## diamond cubic silicon (space group Fd-3m, #227), Pd_Si-H_i complex, charge 0, spin 1/2, about C1 symmetry, nucleus: Si with 4 Si at 2.35 to 2.37 Å, 5.89 Å from the atom with the most spin
DD-PBE0 on HSE06 geometries results
Voronoi atomic spin population ρ: 0.026 electrons